A substitutional Au impurity neighboring a substitutional B impurity in silicon-I (most stable configuration of each charge state) was studied in r2SCAN meta-GGA (remark: the spin is unsure), where its relaxation volume (charge 0) equals -15.5 Å³, its slope of the formation energy with tensile biaxial strain in the (001) plane (charge 0, minimum over orientations) equals 45 meV/%, its slope of the formation energy with tensile biaxial strain in the (001) plane (charge 0, maximum over orientations) equals 267 meV/%, its slope of the formation energy with tensile strain under uniaxial stress along [110] (charge 0, minimum over orientations) equals -9 meV/% and its slope of the formation energy with tensile strain under uniaxial stress along [110] (charge 0, maximum over orientations) equals 134 meV/%. Within DD-r²SCAN, C on O's site next to Zn on Al's site in α-Al2O3 [R-3c] (in its lowest form at each charge) (remark: not checked against measurements) is found to have a relaxation volume (charge -1, Fermi level at the valence band top) of 10.6 Å³ and a relaxation volume (charge -1, Fermi level at the conduction band bottom) of 2.5 Å³.